| Formula | Space group | System | Method | Remark | Result |
|---|---|---|---|---|---|
| wurtzite BeO | P63mc | Ta interstitial | HSE | a lower state may be missing; not converged with the cell's size; spin-orbit coupling matters here, and is left out; less sure for a partly filled d or f shell; the host's gap may be too narrow; this method missed its lab check | double acceptor level (-/2-) above E_v 7.80 eV; double acceptor level (-/2-) below E_c 1.77 eV; triple acceptor level (2-/3-) above E_v 8.54 eV; triple acceptor level (2-/3-) below E_c 1.03 eV; transition level (3-/5-) above E_v 9.09 eV; transition level (3-/5-) below E_c 0.47 eV |
| NH-decorated S vacancy near the interface of amorphous HfO2 on a WS2 monolayer | - | distance to interface 1 = 1.5 Å, in 1L-WS2 | HSE06+D3(BJ) | one site in one model; shallow levels aren't counted; the passivant doesn't stay bonded at the defect; includes a wider rearrangement of the stack | charge state of lowest formation energy for E_F at the WS2 monolayer VBM 1 e; thermodynamically stable charge state q at E_F = E_c of monolayer WS2 0.00 e |
| otherwise H-terminated InN(0001) | - | reaction GaCl3(g) + NH2* → NH(GaCl2)* + HCl(g) (exchange with a surface group; the two bonds swap partners) at a surface In atom, θ_H = 0.75 ML, neighbouring In site occupied by H, cell area 1.30 nm² | r2SCAN+rVV10 | not checked against measurements; other bonds change too; the surface rearranged as it relaxed | reaction energy after desorption of the gaseous product, relative to the separated reactants -0.23 eV; energy of the adsorbed products relative to the separated reactants, before desorption -0.47 eV; E_des of the gaseous product 0.24 eV |
| Cl-covered Pd(111) at a coverage of 11.4 Cl atoms/nm², starting from the clean surface | - | surface area of 0.79 nm² per cell | r2SCAN+rVV10 | a rebuilt layer, which a real surface needn't reach; its electronic state is in doubt; r2SCAN+rVV10's magnetism here may be an artefact | pre-modification mean Bader charge, lifted surface Pd bonded to 4 added Cl -0.04 e; mean q_Bader(Pd) after modification, lifted surface Pd bonded to 4 added Cl atoms 0.69 e; Pd–Pd distance prior to modification, averaged over the intact back bonds of a lifted surface Pd that ends up bound to 4 added Cl 2.750 Å; post-modification mean bond distance of intact back bonds to Pd for lifted surface Pd coordinated by 4 added Cl 3.079 Å |
| m-HfO2 | - | C-La pair (C_O–La_Hf), O site type: 4 × Hf at mean 2.20 Å, spin polarization 0 μB at q = -1 and 1 μB at q = -2, metastable minimum used for q = -2 | DD-r2SCAN | a lower electronic state was found; such values missed their lab check | ΔE_rel at q = -1, initial geometry q = -2 2.07 eV; Huang-Rhys parameter for charge state -1, from the relaxed geometry of charge state -2 52; effective phonon energy at charge -1, -1/-2 configuration coordinate 37 meV; effective phonon energy at charge -2, -1/-2 configuration coordinate 28 meV |
| GaN | - | B-F pair (B_Ga–F_i), charge 0, spin 1/2, about Cs symmetry, nucleus: F with 1 B at 1.38 Å, part of the defect, 2.0 Å from the atom with the most spin | HSE | - | spin density integrated over the atom's Voronoi cell 0.061 electrons; PAW-sphere s spin population of the atom 0.010 electrons; integrated p spin density inside the atomic PAW sphere 0.044 electrons |
| near-interface V_P at the Al2O3/InP(001) interface, In-terminated | - | 4.9 Å into the InP from interface 2, the lower cation-terminated (001) face of InP against Al2O3, at a site bonded to 4 In | HISS | one site in one model; the same calculation in HSE06 missed its lab check | (+3/+1) charge transition level above the VBM of InP 0.50 eV; (+1/-1) charge transition level above the VBM of InP 1.31 eV |
| amorphous oxide with a metal composition of In:Ga:Zn = 3:2:1 | - | In atom (neighbours O at 2.07, 2.13, 2.18, 2.21, 2.26 and 2.31 Å; nearest metal In at 2.96 Å; 2.97 Å from the defect) at interstitial H (charge +1; as a hydroxyl; nearest metals In at 2.6 Å, In at 2.7 Å, In at 2.7 Å, Ga at 2.8 Å and In at 3.0 Å) | HSE06 ΔSCF on r2SCAN geometries | not checked against measurements; a learned potential made the glass; without the cell's charged background, about 0.2 eV higher per unit of positive charge | XPS chemical shift ΔE_b of the In 3d level relative to its mean in the defect-free film 0.04 eV |
| α-cristobalite SiO2(101) with a surface chlorine density of 4.9 nm⁻² | - | etch step (*O)3SiCl + H2O(g) → (*O)2SiCl(OH) + *OH (H2O breaking the Si-O back bond), simulation cell of 1.63 nm² | HSE06-D3(BJ)//r2SCAN+rVV10 | - | theoretical electronic gap of the starting thin slab model, counting surface states 7.76 eV; highest occupied level of the slab relative to the vacuum level before reaction -9.28 eV; E_LUMO − E_vac of the slab before reaction -1.51 eV; theoretical band gap of the thin slab with adsorbed products, including surface states 7.56 eV |
| zinc blende Al0.75Sc0.25N with Hf on 2.08% of the cation sites and C on 2.08% of the anion sites | - | stress-free, one quasi-random Al35Sc12HfCN47 cell | LDA | not checked against measurements | unit-cell parameter a 4.473 Å |
| adsorbate-free Ir (111) facet | - | Co atom (bonded to N and 3 C) of intact adsorbed Co(CO)3(NO), coverage = 0.98/nm2 | RPBE ΔSCF on r2SCAN+rVV10 geometries | its lab check passed, but had no case like this; its calibration, in a metal, may not carry over; at best metastable, as a reacted form is lower; less sure for a transition metal in a compound | binding energy of the Co 2p3/2 photoemission line (zero at the Fermi level, calibrated using one measured line) 779.11 eV |
| Al3As4In | P-43m | substitutional Rh on the Al site, alloy with ordered site occupancies | HSE | - | photoluminescence linewidth at 300 K for recombination of a conduction-band electron with the defect in charge state +1 0.21 eV |
| solid La(thd)3(bipy) | - | molecular crystal, space group P-1, 2 formula units per primitive cell, hypothetical packing copied from the Dy analogue | rev-vdW-DF2 | this method missed its lab check on differences between like compounds | ΔZPVE (solid → vapor) -6.0 kJ/mol |
| NbB2 | P6/mmm | interstitial Mg | RPBE on r2SCAN geometries | not checked against measurements; it pushes an atom of B off its site | dissolution energy of Mg, referenced to bulk Mg 9.44 eV |
| excess La atom in non-crystalline MgAl2O4 | - | +3 charge state, Fermi level at the middle of the gap, averaged over supercells using the most stable site in each | r²SCAN | not checked against measurements; a learned potential made the glass | heat of solution relative to bulk La -3.18 eV; solution energy relative to a free lanthanum atom -7.10 eV |
| Ta2AlC | P63/mmc | Fe on Al's site | r²SCAN | not checked against measurements | Fe impurity formation energy, referenced to bulk Fe and bulk Al 1.07 eV |
| amorphous In2O3 with an amorphous HfO2 overlayer | - | In atom (bonded to 5 O at 2.08 to 2.19 Å; 2.3 Å from the defect's centre; 1.3 Å into the amorphous In2O3 from the interface) at an O vacancy (charge +2; 2.6 Å into the amorphous In2O3 from the interface) in a stack | r2SCAN ΔSCF on HSE06 geometries | atoms' shifts narrowly missed their lab check; one small model of the interface; includes a wider rearrangement of the stack | indium 3d binding energy minus its average over the interior of the amorphous In2O3 lacking the defect 0.40 eV |
| monoclinic P21/c Hf0.25Zr0.75O2 with 6.25% cation-site Y doping and 1.56% of O sites vacant for charge compensation | - | relaxed lattice parameters and positions (zero stress), one Zr23Hf7Y2O63 SQS, no configurational averaging | r2SCAN+rVV10 | - | mean Z* of Y 3.93 e; mean Z* of Zr 5.25 e; mean Z* of Hf 5.13 e; mean Z* of O -2.61 e |
| O vacancy near the interface of SiO2 on Si3N4 (model 2) | - | layer: amorphous SiO2, distance from interface 1: 2.2 Å, bonded atoms: 2 Si | HSE | one site in one model; this method missed its lab check | isotropic hyperfine coupling constant A_iso of the 29Si nucleus with the most spin density, charge state -1 -920.9 MHz |
| intermediate in the aqueous cleavage of the Si-H bond of SiH-H on an edge of a ten-atom cage cut from silicon and capped with H, as on a (100) face (a cluster model of silicon) by water (helped by NH3) | - | 3 further explicit waters, etchant at 1 mol/L, associative path; at this point: adduct | B3LYP-D4/C-PCM | - | Si–H(leaving group) distance 1.492 Å; new Si–O bond length 1.833 Å; angle between the newly formed bond and the leaving-group bond 94 deg |
| clean Ge(100)-p(2×2) with buckled dimers | - | surface Ge atom (bonded to 3 Ge, and to C of the adsorbate; 0.5 Å below the adsorbate-free surface's top heavy atom; one of 2 alike) beside intact adsorbed C2H4, coverage = 0.78/nm2 | r2SCAN ΔSCF on r2SCAN+rVV10 geometries | a 3p hole stands in for the 3d one | Ge 3d5/2 core-level binding energy (CLBE, from the surface's pre-adsorption vacuum level, aligned to one measured peak) 33.48 eV; germanium 3d5/2 core-electron binding energy shift (ΔCEBE) from the same level in the substrate -0.32 eV; initial-state contribution to the Ge 3d5/2 core-level shift relative to the substrate peak -0.39 eV; screening component of the substrate-referenced germanium 3d5/2 binding-energy shift 0.07 eV |
| aqueous hydrolysis of the silicon model compound Si(OH)3-Si(SiH3)3 at the Si-Si bond | - | pure water, 3 explicit water molecules added, via the associative pathway | PBE0-D3(BJ)/SMD//B3LYP-D4 | this method missed its lab check; the change with temperature is unreliable | log10(k_Eyring/s⁻¹) per bond at 80 °C in pure water 1.9; log10(k_Eyring/s⁻¹) per bond at 160 °C in pure water 2.4 |
| (Zn, Sb) co-doped rutile TiO2 with 4 Zn and 8 Sb on Ti sites in 12 formula units | - | lowest-energy arrangement found, stress-free relaxation, SG P42/mnm, a ≤ b per the ideal rutile cell, single domain at 0 K with strain fixed | GGA-PBEsol | the same calculation in r2SCAN+rVV10 missed its lab check; the gap is narrow, which makes responses unsure; undoped rutile TiO2 comes out much too soft | mean static relative permittivity 13.2; static dielectric constant along a 14.3; static permittivity in the b direction 14.3; static k value in the c direction 10.9 |
| aqueous-phase reaction of [Pt(CH3N5)(OH)(H2O)2]⁺ with CH2N5⁻ giving [Pt(CH2N5)2(H2O)2] + H2O | - | ligand, in any protonation state: 5-aminotetrazolate | r2SCAN-D4/SMD//B3LYP-D4 with 12 explicit outer waters | the same calculation in ωB97M-V/SMD missed its lab check; the method's mean absolute error on like measurements is 2.9 log units | decadic logarithm of the complexation constant at 25 °C 12.1 |